DFT results

## Fe7Al2 (P-3m1), +3.6% biaxial strain in the (0001) plane
r2SCAN results
mean atomic volume: 12.8 A^3/atom

## O5 Se1 Ti6 (P-62m, hexagonal)
r2SCAN results
lowest q = 0 optical phonon frequency ν_opt (minus sign if imaginary): 172.1 cm^-1

## Al1 Ru3 Ti2 (P4/mmm, tetragonal), (001) in-plane biaxial strain of +3.6%, no out-of-plane cell relaxation
AM05 results
E_strained − E_unstrained: 54.12 meV per atom
average in-plane stress (σxx + σyy)/2 (tensile > 0): 16.60 GPa

## YRhF6 (R-3)
rev-vdW-DF2 results
remark: doubtful: it relaxed to a cell whose proportions differ from the given one's by over 8%
CBM effective mass: 2.01 m0